First-principles data

C1 In1 Ta1 W1 (space group P-6m2) | rev-vdW-DF2 | E_f: -0.1 eV atom⁻¹
Sc3Pd2Mg (space group P4/mmm), on the lattice of Sc3Pd2Zn | GGA-PBEsol (remark: doubtful: the average over energy may be far from the value at the Fermi level itself, and can even change the other way) | density of states N(E) averaged over approximately EF ± 0.2 eV: 0.709 states/eV per atom
Br6 Ga1 Ge1 Rb1 (space group P312) | TPSSh | theoretical bandgap: 2.7 eV
La4 Pb1 Rh4 Si3 (space group I4mm) | r2SCAN+SOC | theoretical bandgap: 0.0 eV